missing oxygen atom in a low-density amorphous InGaZnO$_{4}$ network of 4.75 g/cm³, structure 6, 168 atoms per cell, E$_{F}$ = E$_{C}$, μ = ½E(O$_{2}$); HSE06 (relaxed in HSE06) (remark: a learned potential made the glass; not checked against measurements); lowest formation energy plus long-range migration barrier (charge +2) 4.61 eV
missing oxygen atom in amorphous In-Ga oxide with an In-to-Ga atomic ratio of 1:5, structure 2, 180 atoms per cell, E$_{F}$ = E$_{C}$, μ = ½E(O$_{2}$); HISS (remark: a learned potential made the glass; not checked against measurements); lowest formation energy plus long-range migration barrier (charge +2) 5.35 eV
missing oxygen atom in amorphous In-Zn oxide with an In-to-Zn atomic ratio of 1:3, structure 2, 153 atoms per cell, E$_{F}$ = E$_{C}$, μ = ½E(O$_{2}$); hybrid DFT (HSE06) (remark: a learned potential made the glass; not checked against measurements); lowest formation energy plus long-range migration barrier (charge +2) 3.12 eV
H interstitial in amorphous Ga-Zn-O (Ga:Zn = 5:1), structure 1, 174 atoms per cell, E$_{F}$ = E$_{C}$, μ = ½E(H$_{2}$); HISS (remark: a learned potential made the glass; the activation energy is too high, to judge by measurements); lowest formation energy plus long-range migration barrier (charge +1) 1.29 eV
interstitial H in amorphous In-Ga-Zn oxide (In:Ga:Zn = 2:1:1), 171-atom sample no. 6, Fermi level at the conduction band minimum, against ½H2; HSE06 (relaxed in HSE06) (remark: a learned potential made the glass; the activation energy is too high, to judge by measurements); lowest formation energy plus long-range migration barrier (charge +1) 0.16 eV
H at an interstitial site in amorphous In-Ga-Zn oxide (In:Ga:Zn = 1:3:2 at. ratio), sample mean, E$_{F}$ at the conduction-band edge, referenced to ½H$_{2}$; DFT (r2SCAN) (remark: a learned potential made the glass; the activation energy is too high, to judge by measurements); lowest formation energy plus long-range migration barrier (charge +1) 0.41 eV
an O vacancy in amorphous In-Zn oxide (In:Zn = 2:1), 168-atom sample no. 3, Fermi level at the conduction band minimum, against ½O2; HSE06 (relaxed in HSE06) (remark: a learned potential made the glass; not checked against measurements; corrected for the glass's own relaxation; a lower path may be missing); lowest formation energy plus long-range migration barrier (charge +2) 2.45 eV
H at an interstitial site in amorphous In-Ga-Zn oxide (In:Ga:Zn = 1:4:1 at. ratio), structure 3, 174 atoms per cell, E$_{F}$ = E$_{C}$, μ = ½E(H$_{2}$); HSE06 (relaxed in HSE06) (remark: a learned potential made the glass; the activation energy is too high, to judge by measurements); lowest formation energy plus long-range migration barrier (charge +1) 0.96 eV
interstitial H in amorphous In-Ga-Zn oxide (In:Ga:Zn = 1:3:6), 154-atom sample no. 3, Fermi level at the conduction band minimum, against ½H2; hybrid DFT (HSE06) (remark: a learned potential made the glass; the activation energy is too high, to judge by measurements); lowest formation energy plus long-range migration barrier (charge +1) 0.57 eV
H at an interstitial site in amorphous In-Ga-Zn oxide (In:Ga:Zn = 1:1:2 at. ratio), structure 7, 162 atoms per cell, E$_{F}$ = E$_{C}$, μ = ½E(H$_{2}$); hybrid DFT (HSE06) (remark: a learned potential made the glass; the activation energy is too high, to judge by measurements; corrected for the glass's own relaxation); lowest formation energy plus long-range migration barrier (charge +1) 0.35 eV
an O vacancy in amorphous In-Ga-Zn oxide (In:Ga:Zn = 10:1:1), 177-atom sample no. 1, Fermi level at the conduction band minimum, against ½O2; HISS (remark: a learned potential made the glass; not checked against measurements); lowest formation energy plus long-range migration barrier (charge +2) 3.98 eV
oxygen vacancy in amorphous In–Ga–Zn–O (In:Ga:Zn = 2:3:1), structure 7, 174 atoms per cell, E$_{F}$ = E$_{C}$, μ = ½E(O$_{2}$); DFT (r2SCAN) (remark: a learned potential made the glass; not checked against measurements; a lower path may be missing); lowest formation energy plus long-range migration barrier (charge +2) 3.45 eV
H interstitial in amorphous In-Zn-O (In:Zn = 5:1), structure 6, 174 atoms per cell, E$_{F}$ = E$_{C}$, μ = ½E(H$_{2}$); hybrid DFT (HSE06) (remark: a learned potential made the glass; the activation energy is too high, to judge by measurements); lowest formation energy plus long-range migration barrier (charge +1) -0.35 eV
oxygen vacancy in amorphous In–Ga–Zn–O (In:Ga:Zn = 4:2:3), structure 1, 168 atoms per cell, E$_{F}$ = E$_{C}$, μ = ½E(O$_{2}$); DD-PBE0 (remark: a learned potential made the glass; not checked against measurements); lowest formation energy plus long-range migration barrier (charge +2) 4.33 eV
missing oxygen atom in amorphous Ga-Zn oxide with an Ga-to-Zn atomic ratio of 1:1, structure 7, 162 atoms per cell, E$_{F}$ = E$_{C}$, μ = ½E(O$_{2}$); DD-PBE0 (remark: a learned potential made the glass; not checked against measurements); lowest formation energy plus long-range migration barrier (charge +2) 6.25 eV
interstitial H in amorphous In-Ga-Zn oxide (In:Ga:Zn = 5:1:6), mean over samples, Fermi level at the conduction band minimum, against ½H2; hybrid DFT (HSE06) (remark: a learned potential made the glass; the activation energy is too high, to judge by measurements); lowest formation energy plus long-range migration barrier (charge +1) -0.03 eV
an O vacancy in amorphous In-Ga oxide (In:Ga = 3:1), 180-atom sample no. 7, Fermi level at the conduction band minimum, against ½O2; HSE06 (relaxed in HSE06) (remark: a learned potential made the glass; not checked against measurements); lowest formation energy plus long-range migration barrier (charge +2) 2.81 eV
H at an interstitial site in amorphous In-Ga-Zn oxide (In:Ga:Zn = 1:2:1 at. ratio), sample mean, E$_{F}$ at the conduction-band edge, referenced to ½H$_{2}$; HSE06 (relaxed in HSE06) (remark: a learned potential made the glass; the activation energy is too high, to judge by measurements); lowest formation energy plus long-range migration barrier (charge +1) 0.53 eV